{"compound": "LaPdH₃", "space_group": "Pm3̄m, cubic", "method": "r²SCAN", "density [g cm⁻³]": 7.28, "cohesive energy [eV per atom]": 3.57, "electronic density of states at the Fermi level N(E_F) [per eV per atom]": 0.277}